{"compound": "gaseous MoOCl3", "system": "name: trichlorooxomolybdenum", "method": "binary-encounter-Bethe (BEB) theory on Hartree-Fock orbitals with an ωB97M-V threshold", "remark": "not checked against measurements; Hartree-Fock's electronic state may differ from DFT's", "Maxwell-averaged electron ionisation rate coefficient ⟨σv⟩ at T_e = 2 eV [m³/s]": 1.8e-16, "Maxwell-averaged electron ionisation rate coefficient ⟨σv⟩ at T_e = 3 eV [m³/s]": 1.8e-15, "Maxwell-averaged electron ionisation rate coefficient ⟨σv⟩ at T_e = 5 eV [m³/s]": 1.4e-14, "Maxwell-averaged electron ionisation rate coefficient ⟨σv⟩ at T_e = 10 eV [m³/s]": 8.3e-14}
{"compound": "gaseous AlBr3(thf)", "system": "name: tribromo(tetrahydrofuran)aluminium", "method": "binary-encounter-Bethe (BEB) theory on Hartree-Fock orbitals with an ωB97M-V threshold", "remark": "not checked against measurements", "Maxwell-averaged electron ionisation rate coefficient ⟨σv⟩ at T_e = 2 eV [m³/s]": 6.3e-16, "Maxwell-averaged electron ionisation rate coefficient ⟨σv⟩ at T_e = 3 eV [m³/s]": 5.4e-15, "Maxwell-averaged electron ionisation rate coefficient ⟨σv⟩ at T_e = 5 eV [m³/s]": 3.5e-14, "Maxwell-averaged electron ionisation rate coefficient ⟨σv⟩ at T_e = 10 eV [m³/s]": 1.8e-13}
{"compound": "gaseous ClNO2", "system": "name: nitryl chloride", "method": "binary-encounter-Bethe (BEB) theory on Hartree-Fock orbitals with an ωB97M-V threshold", "remark": "not checked against measurements", "Maxwell-averaged electron ionisation rate coefficient ⟨σv⟩ at T_e = 2 eV [m³/s]": 4.7e-17, "Maxwell-averaged electron ionisation rate coefficient ⟨σv⟩ at T_e = 3 eV [m³/s]": 5.8e-16, "Maxwell-averaged electron ionisation rate coefficient ⟨σv⟩ at T_e = 5 eV [m³/s]": 5.2e-15, "Maxwell-averaged electron ionisation rate coefficient ⟨σv⟩ at T_e = 10 eV [m³/s]": 3.4e-14}
{"compound": "gaseous Co(MeCp)H", "system": "name: hydrido(methylcyclopentadienyl)cobalt", "method": "binary-encounter-Bethe (BEB) theory on Hartree-Fock orbitals with an ωB97M-V threshold", "remark": "not checked against measurements; its ionization threshold is unsure; Hartree-Fock's electronic state may differ from DFT's", "Maxwell-averaged electron ionisation rate coefficient ⟨σv⟩ at T_e = 2 eV [m³/s]": 6.6e-16, "Maxwell-averaged electron ionisation rate coefficient ⟨σv⟩ at T_e = 3 eV [m³/s]": 4.3e-15, "Maxwell-averaged electron ionisation rate coefficient ⟨σv⟩ at T_e = 5 eV [m³/s]": 2.4e-14, "Maxwell-averaged electron ionisation rate coefficient ⟨σv⟩ at T_e = 10 eV [m³/s]": 1.1e-13}
{"compound": "gaseous NS", "system": "name: nitrogen monosulfide", "method": "binary-encounter-Bethe (BEB) theory on Hartree-Fock orbitals with an ωB97M-V threshold", "remark": "not checked against measurements", "Maxwell-averaged electron ionisation rate coefficient ⟨σv⟩ at T_e = 2 eV [m³/s]": 1.4e-16, "Maxwell-averaged electron ionisation rate coefficient ⟨σv⟩ at T_e = 3 eV [m³/s]": 1e-15, "Maxwell-averaged electron ionisation rate coefficient ⟨σv⟩ at T_e = 5 eV [m³/s]": 6.3e-15, "Maxwell-averaged electron ionisation rate coefficient ⟨σv⟩ at T_e = 10 eV [m³/s]": 3.2e-14}
{"compound": "gaseous TaCl4(NEtMe)", "system": "name: tetrachloro(ethylmethylamido)tantalum", "method": "binary-encounter-Bethe (BEB) theory on Hartree-Fock orbitals with an ωB97M-V threshold", "remark": "not checked against measurements; Hartree-Fock's electronic state may differ from DFT's", "Maxwell-averaged electron ionisation rate coefficient ⟨σv⟩ at T_e = 2 eV [m³/s]": 3.8e-16, "Maxwell-averaged electron ionisation rate coefficient ⟨σv⟩ at T_e = 3 eV [m³/s]": 3.7e-15, "Maxwell-averaged electron ionisation rate coefficient ⟨σv⟩ at T_e = 5 eV [m³/s]": 2.8e-14, "Maxwell-averaged electron ionisation rate coefficient ⟨σv⟩ at T_e = 10 eV [m³/s]": 1.6e-13}
{"compound": "gaseous PH(NHMe)2", "system": "name: bis(methylamino)phosphine", "method": "binary-encounter-Bethe (BEB) theory on Hartree-Fock orbitals with an ωB97M-V threshold", "remark": "not checked against measurements", "Maxwell-averaged electron ionisation rate coefficient ⟨σv⟩ at T_e = 2 eV [m³/s]": 5.2e-16, "Maxwell-averaged electron ionisation rate coefficient ⟨σv⟩ at T_e = 3 eV [m³/s]": 3.5e-15, "Maxwell-averaged electron ionisation rate coefficient ⟨σv⟩ at T_e = 5 eV [m³/s]": 2e-14, "Maxwell-averaged electron ionisation rate coefficient ⟨σv⟩ at T_e = 10 eV [m³/s]": 1e-13}
{"compound": "gaseous Co(O2CH)", "system": "name: (formato)cobalt", "method": "binary-encounter-Bethe (BEB) theory on Hartree-Fock orbitals with an ωB97M-V threshold", "remark": "not checked against measurements; Hartree-Fock's electronic state may differ from DFT's", "Maxwell-averaged electron ionisation rate coefficient ⟨σv⟩ at T_e = 2 eV [m³/s]": 3.8e-16, "Maxwell-averaged electron ionisation rate coefficient ⟨σv⟩ at T_e = 3 eV [m³/s]": 2.1e-15, "Maxwell-averaged electron ionisation rate coefficient ⟨σv⟩ at T_e = 5 eV [m³/s]": 1e-14, "Maxwell-averaged electron ionisation rate coefficient ⟨σv⟩ at T_e = 10 eV [m³/s]": 4.8e-14}